compound & symmetry & system & functional & spin density integrated over the atom's Voronoi cell [electrons] \\
\hline
diamond cubic silicon & #227 & S at a substitutional site complexed with Al at a substitutional site, charge 0, spin 1/2, about Cs symmetry, nucleus: Si with 4 Si at 2.35 to 2.36 Å, 3.65 Å from the atom with the most spin, mean of 2 alike & DD-PBE0 on HSE06 geometries & 0.026 \\